Within PBEsol, tetragonal NaCuZnO<sub>2</sub> (I4mm) (7.5 GPa) is found to have a volume of 11 Å³ per atom.
Within r²SCAN, a sheet of Sb (remark: doubtful: it relaxed to a cell whose proportions differ from the given one's by over 8%) is found to have an ionization potential of 4.3 eV.
Within PBE, rhombohedral ordered AlP<sub>0.5</sub>As<sub>0.5</sub> (R3m) (+1.5% (0001) biaxial strain) is found to have a strain normal to the (0001) plane of -0.726 %.
Zr<sub>2</sub>CSn MAX phase (P6<sub>3</sub>/mmc) (+1.5% (0001) biaxial strain) was studied in SevenNet-0 (machine-learned potential), where its energy relative to the unstrained cell equals 3.617 meV/atom and its mean in-plane stress, positive in tension equals 2.062 GPa.
Within rev-vdW-DF2, rhombohedral TiNb (R-3m) is found to have a density of states within about 0.4 eV of the Fermi level of 1.652 states/eV per atom.
Within PBE+D3(BJ), orthorhombic Sn<sub>5</sub>CdO<sub>6</sub> (Pmm2) (+1% (001) biaxial strain) is found to have an energy relative to the unstrained cell of 1.161 meV/atom and a mean in-plane stress, positive in tension of 1.253 GPa.
orthorhombic ordered W<sub>0.25</sub>Mo<sub>0.75</sub> (Pmma) (uniaxial [001] strain of +3.6%, laterally clamped) was studied in PBEsol, where its density of states within about 0.2 eV of the Fermi level equals 0.599 states/eV per atom, its energy relative to the unstrained cell equals 26.02 meV/atom and its uniaxial stress, positive in tension equals 15.18 GPa.
trigonal ScGe<sub>2</sub>SbTe<sub>5</sub> (P3m1) was studied in LDA (remark: doubtful), where its mean electron mass equals 0.27 electron masses.